## TaW3Si8 in C2/m
PET-OMAD-S (machine-learned potential) results
formation energy: -0.45 eV/atom

## WMo3S7Te in P3m1
HSE06+D3(BJ) results
remark: doubtful: it includes the strain energy of another functional's geometry
formation energy: -0.91 eV/atom

## C$_{4}$H$_{6}$N$_{2}$S$_{2}$Ge in Pmmn
r2SCAN+D3(BJ) results
formation energy: -0.08 eV/atom

## BaSrCuO$_{2}$F$_{2}$ in Cmcm
r2SCAN+rVV10 results
formation energy: -2.87 eV/atom

## Ti$_{3}$Te$_{4}$ in R$\bar{3}$m
rev-vdW-DF2 results
formation energy: -0.53 eV/atom

## MgCoGa in P4/nmm
r²SCAN results
formation energy: -0.12 eV/atom

## AlS2 in P-1
LDA results
remark: doubtful: it includes the strain energy of another functional's geometry
formation energy: -0.85 eV/atom

## GeSb$_{2}$S$_{2}$Te$_{2}$ in Pmm2
GGA-PBEsol results
formation energy: -0.06 eV/atom

## Y$_{3}$Ru$_{2}$Pb in P4/mmm
LDA results
formation energy: -0.41 eV/atom

## Au$_{4}$In$_{3}$Sb in Cmmm
r²SCAN results
formation energy: -0.16 eV/atom

## SrPdPb$_{3}$ in I4mm
OFR2 results
formation energy: -0.42 eV/atom

## Fe$_{6}$PtPdMn$_{2}$ in P4mm
HSE06 results
remark: doubtful
formation energy: -0.11 eV/atom

## Bi4STe5 in Cm
r2SCAN-L results
remark: doubtful: it includes the strain energy of another functional's geometry
formation energy: -0.28 eV/atom

## Ni$_{2}$Cu$_{7}$Sn$_{3}$ in Imm2
GGA-PBEsol results
formation energy: -0.05 eV/atom

## LaLuCu2O6 in R32
BEEF-vdW results
formation energy: -1.98 eV/atom

## C$_{14}$H$_{14}$Cl$_{2}$N$_{2}$OZn in P$\bar{1}$
r2SCAN+D3(BJ)-ATM results
formation energy: -0.25 eV/atom